Calculated properties

Q: What does rev-vdW-DF2 with HSE06 band edges give for a cobalt interstitial (Co_i) in cubic zinc telluride ZnTe [F-43m] (with the pure elements as reservoirs) (remark: a lower state may be missing; not checked against measurements)?
A: The E_form (EF at midgap) is 2.52 eV and the stable charge state q at midgap EF is 1 e.

Q: What does r²SCAN+rVV10 with HSE06 band edges give for a tungsten interstitial (W_i) in alpha-Sb2Te3 (with the pure elements as reservoirs) (remark: an unsure finite-size correction; a lower state may be missing; not checked against measurements)?
A: The E_form (EF at midgap) is 3.07 eV and the stable charge state q at midgap EF is 2 e.